First-principles data

We ran rev-vdW-DF2 on the band of the bend of OH bonded to Ga (the lower in wavenumber of 2 such; one mode per cell) at the reacting site before the step O-H* + HfCl4 → O-HfCl3* + HCl on amorphous InGaZnO4 with 6.9 OH per nm² (1.2 nm² cell) (remark: such values missed their lab check in r2SCAN+rVV10; one small patch, and a learned potential made the glass) and found that its harmonic vibrational wavenumber ν̃ is 824 1/cm.

When an O atom (bonded to 3 Ga at 1.80 to 2.07 Å) in amorphous oxide of Ga and Zn in the atomic ratio 2:1 (defect-free, quenched sample 5) is calculated with LAK on r²SCAN geometries (remark: such values missed their lab check; a learned potential made the glass; the sign means little, as η is near 1), the ¹⁷O quadrupolar coupling constant C_Q is 5.47 MHz.